First-principles data

## m-HfO2, nearest-neighbor Ca_Hf–Sn_Hf pair, charge state -2
r²SCAN results
net Bader charge of one oxygen atom located 0.8 Å from the centre of the defect: -1.29 e
net Bader charge of one oxygen atom located 2.3 Å from the centre of the defect: -1.30 e
net Bader charge of one oxygen atom located 2.4 Å from the centre of the defect: -1.30 e
net Bader charge of one oxygen atom located 2.5 Å from the centre of the defect: -1.34 e
net Bader charge of one hafnium atom located 2.8 Å from the centre of the defect: 2.63 e
O Bader charge averaged over 2 atoms of the type with the lower signed value among 2 types 3.1 Å from the defect center: -1.31 e